Mo2NiGa (F-43m) was studied in r2SCAN-L, where its volume equals 14.3 Å³/atom. CaSn2Te3 (Immm) (on the lattice of CaPb2Te3) was studied in r2SCAN, where its theoretical lowest direct band-gap energy E$_{dir}$ equals 0.915 eV. Within HISS, monoclinic LiC$_{2}$O$_{2}$ (C2/m) (+1% biaxial strain in the (010) plane) is found to have a frequency of the lowest Γ-point optical mode (negative values denote imaginary frequencies) of 93.11 1/cm. LiBiOSe (P4/nmm) (-1.5% biaxial strain in the (001) plane) was studied in SevenNet-l3i5+D3(BJ) (machine-learned potential), where its strain energy per atom equals 3.602 meV per atom and its average in-plane stress (tensile positive) equals -2.231 GPa. Within TPSS, rhombohedral GaIn$_{2}$Lu$_{2}$N$_{5}$ (R$\bar{3}$m) is found to have an electron effective mass m* of 0.13 m_e. Within r2SCAN+SOC, tetragonal Co$_{2}$MnMg (P4/mmm) (-2.25% biaxial strain in the (001) plane, other dimensions held) is found to have a net magnetic moment μ of 0.97 μB/atom. SnGe2Si7 (R3m) was studied in PBEsol, where its volume equals 21.8 Å³/atom. cubic TaFeSrBaO$_{6}$ (F$\bar{4}$3m) was studied in PBEsol+U+SOC (remark: not the ground state), where its net magnetic moment μ equals 0.50 μB/atom. Within TPSS, cubic GaRhRuNb (F$\bar{4}$3m) is found to have a theoretical band-gap energy of 0.00 eV. Within PET-MAD-S 1.6+D3(BJ) (machine-learned potential), tetragonal MgBaPF (P4/nmm) is found to have a formation energy of -2.35 eV/atom. tetragonal Sc$_{2}$CuAgSe$_{4}$ (I$\bar{4}$2m) (-0.75% uniaxial strain along [001]) was studied in AM05, where its strain energy per atom equals 0.112 meV per atom and its σ (uniaxial, tension positive) equals -0.161 GPa. post-perovskite magnesium metagermanate (+2% biaxial strain in the (010) plane, other dimensions held) was studied in PET-MAD-S 1.6+D3(BJ) (machine-learned potential), where its strain energy per atom equals 10.94 meV per atom and its average in-plane stress (tensile positive) equals 9.298 GPa. Within HSE06+D3(BJ), rhombohedral Sb2Te3 (R-3m) (-1.6% uniaxial strain along [1-100]) (remark: doubtful: the gap is so narrow that the bands may be crossed or inverted) is found to have a theoretical lowest direct band-gap energy E$_{dir}$ of 0.111 eV. tetragonal NiHfTi$_{2}$ (P4/mmm) was studied in PBEsol, where its elastic Debye temperature θ$_{D}$ equals 350.6 K. hexagonal Al$_{5}$CuTi$_{4}$ (P$\bar{6}$m2) was studied in HSE06, where its formation energy equals -0.26 eV/atom. Within PBEsol, orthorhombic AlGa$_{3}$Sb$_{2}$As$_{2}$ (Amm2) is found to have a volume of 25.6 Å³/atom.